Calculated properties

crystal & case & theory & energy difference ΔE with respect to the unstrained lattice [meV/atom] & mean in-plane stress σ∥ (positive = tensile) [GPa] \\
\hline
wurtzite CuCl & +2% isotropic strain within the (0001) plane & GFN1-xTB (tight binding) & 3.829 & 1.467 \\